The reaction [C6H6N]* + Hf(OiPr)4 → OiPr* + [C6H6N]Hf(OiPr)3 (Hf(OiPr)4 = tetraisopropoxohafnium) at a full inhibitor layer of aniline (bound by aniline + OH* → C6H6N* + H2O; 4.2 per nm²) on amorphous HfO2 surface with an OH density of 6.7 nm⁻² (slab cell with a surface area of 1.19 nm²) was studied in HSE06-D3(BJ)//r²SCAN+rVV10 (remark: not checked against measurements; one patch of a glass that a learned potential made), where its reaction energy with the products still adsorbed, referenced to the separated reactants equals -0.34 eV.